{"compound": "GeCO4", "space_group": "C2", "system": "fixed SiCO4 cell", "method": "HSE06@PBE", "calculated band gap [eV]": 6.04}
{"compound": "Cu2HgTiS4", "space_group": "I-42m", "method": "SevenNet-l3i5 (machine-learned potential)", "formation energy [eV per atom]": -0.58}
{"compound": "InAlNSb", "space_group": "P3m1", "method": "GGA-PBEsol", "bulk modulus [GPa]": 71}
{"compound": "MoCSi", "space_group": "I4mm", "method": "GGA-PBEsol", "volume [Å³ per atom]": 11.4}
{"compound": "YScLa2O6", "space_group": "P-3m1", "method": "GGA-PBEsol", "mean electron effective mass [electron masses]": 0.51}
{"compound": "Zr3Al3C5", "space_group": "P63/mmc", "method": "GGA-PBEsol", "density of states within about 0.4 eV of the Fermi level [states/eV per atom]": 0.095}
{"compound": "YAlSe3", "space_group": "Imma", "method": "HSE06@PBE", "calculated band gap [eV]": 1.39}
{"compound": "HfB2 (hafnium diboride)", "space_group": "P6/mmm", "system": "fixed TiB2 cell", "method": "SevenNet-l3i5 (machine-learned potential)", "shear modulus (Hill average) [GPa]": 247.4, "Young's modulus (Hill average) [GPa]": 621.0, "elastic constant C11 [GPa]": 776.4, "elastic constant C12 [GPa]": 283.8, "elastic constant C13 [GPa]": 248.1, "elastic constant C33 [GPa]": 695.3, "measured": "unstrained HfB2 (AlB2 type, P6/mmm): Young's modulus = 500 GPa; unstrained HfB2 (P6/mmm): shear modulus = 228 GPa"}
{"compound": "ordered Sn3P0.5As1.5", "space_group": "R-3m", "method": "GGA-PBEsol", "volume [Å³ per atom]": 29.3}
{"compound": "Nb2CAl MAX phase", "method": "GGA-PBEsol", "density of states within about 0.2 eV of the Fermi level [states/eV per atom]": 0.394}
{"compound": "TiBiSc2O6", "space_group": "R32", "system": "at 6 GPa", "method": "GGA-PBE", "lattice constant a [Å]": 5.563, "lattice constant c [Å]": 13.72, "density [g/cm³]": 5.997, "mean distance to the nearest neighbour [Å]": 1.997, "shortest distance from Ti to its first shell of neighbours [Å]": 1.862, "longest distance from Ti to its first shell of neighbours [Å]": 1.862}
{"compound": "Ni7Si4", "space_group": "P-6m2", "system": "biaxially strained by +3% in the (0001) plane", "method": "GGA-PBEsol", "volume [Å³ per atom]": 11.6}
{"compound": "Al8P7As", "space_group": "Cm", "method": "GGA-PBEsol", "density [g/cm³]": 2.468, "mean distance to the nearest neighbour [Å]": 2.319, "lattice constant a [Å]": 13.35, "lattice constant b [Å]": 3.872, "lattice constant c [Å]": 13.41, "β of the conventional cell [°]": 99.64}
{"compound": "Ga2InP2As", "space_group": "Imm2", "method": "PET-OMat-S (machine-learned potential)", "shear modulus (Hill average) [GPa]": 37.72, "Young's modulus (Hill average) [GPa]": 94.50}
{"compound": "LaYLu2O6", "space_group": "R32", "method": "GGA-PBEsol", "lattice constant a [Å]": 5.833, "lattice constant c [Å]": 14.13, "density [g/cm³]": 8.062, "mean distance to the nearest neighbour [Å]": 2.175}
{"compound": "FeCo2PtNi4", "space_group": "P4mm", "method": "MACE-MPA-0 (machine-learned potential)", "volume [Å³ per atom]": 11.7}